Calculated properties

Compound, Space group, Method, States at the Fermi level [per eV per atom]
CaLaPd2Al4, No. 38, r2SCAN, 0.56
Mg4MnB10, No. 191, r2SCAN, 0.25